First-principles data

Within PBEsol, ordered Sc0.5Ga0.5N (space group Pmc21, orthorhombic) (on the lattice of ScAlN2) (remark: doubtful) is found to have an average Ga-site bond length (4 nearest neighbors) of 1.983 angstrom.